Calculated properties

clean MgO(100), surface Mg atom (bonded to 5 O, and to B of the adsorbate; level with the adsorbate-free surface's top heavy atom; one of 2 alike) beside reacted B2H6 (rearranged), surface coverage 0.71 nm⁻² by r2SCAN ΔSCF on r2SCAN+rVV10 geometries (remark: its lab check passed, but had no case like this; other products may be lower) → Mg 2p3/2 relative binding energy (substrate line set to zero) 0.77 eV, initial-state contribution to the Mg 2p3/2 core-level shift relative to the substrate peak 0.58 eV, Mg 2p3/2 XPS shift due to final-state effects, measured from the substrate's own peak 0.19 eV